Calculated properties

Crystal & Functional & Remark & Γex per path for adatom exchange with a surface atom at 25 °C [s⁻¹] & Γex per path for adatom exchange with a surface atom at 100 °C [s⁻¹] & Γex per path for adatom exchange with a surface atom at 250 °C [s⁻¹] & Γex per path for adatom exchange with a surface atom at 400 °C [s⁻¹] \\
\hline
Ru monomer on Cu(111) with a quarter of the first-layer atoms replaced by In & transition-state theory on RPBE with r2SCAN+rVV10's prefactor & not checked against measurements; functionals disagree on its spin; the added element's arrangement is assumed; the prefactor is assumed, and may be tenfold off & 1.0 & 320 & 220000 & 8.1e+06 \\
Mo monomer on Ir(110) & transition-state theory on PBEsol & the same calculation in r2SCAN+rVV10 missed its lab check on barriers; the prefactor is assumed, and may be tenfold off & 0.00028 & 0.42 & 1700 & 170000 \\
Mo monomer on a monolayer of Ti strained pseudomorphically to Ta(110) & transition-state theory on PBEsol & not checked against measurements; the program warned about an electronic state; the added element's arrangement is assumed; the prefactor is assumed, and may be tenfold off & 82 & 12000 & 3.6e+06 & 8.4e+07 \\
single Co adatom on the Co_0.75Ta_0.25 surface alloy on Co(0001) (alloyed in the top layer only) & transition-state theory on r2SCAN+rVV10 with RPBE's prefactor & not checked against measurements; the added element's arrangement is assumed; the prefactor is assumed, and may be tenfold off & 4.5e-07 & 0.0028 & 61 & 15000 \\